[r2SCAN] zinc-blende GaAs [F-43m], O on As's site next to Si on As's site, charge 0 (remark: such values missed their lab check; one k-point can split like atoms by about 0.3 eV): initial-state As 3d binding-energy shift from the perfect crystal (mean over 2 atoms 4.3 Å from the defect's centre) = 0.08 eV, initial-state As 3d binding-energy shift from the perfect crystal (mean over 2 atoms 5.1 Å from the defect's centre, the lower in value of 2 sorts there) = 0.01 eV, initial-state As 3d binding-energy shift from the perfect crystal (mean over 2 atoms 5.1 Å from the defect's centre, the higher in value of 2 sorts there) = 0.11 eV, initial-state As 3d binding-energy shift from the perfect crystal (one atom 5.8 Å from the defect's centre) = 0.04 eV